First-principles data

According to DFT-PBEsol, orthorhombic VNb (Imma, orthorhombic) has a volume of 15.3 Å³/atom. According to DFT-HSE06, tetragonal La₂SbO₂ (I4/mmm, tetragonal) has a volume of 23.0 Å³/atom. According to DFT-HSE06, tetragonal ordered Si₀.₁₂₅Ge₀.₈₇₅ (P4̄m2, tetragonal) (at 4 GPa) has a volume of 21.5 Å³/atom. According to DFT-PBEsol, AuAg2Zn (I4/mmm) has a volume of 16.1 Å³/atom.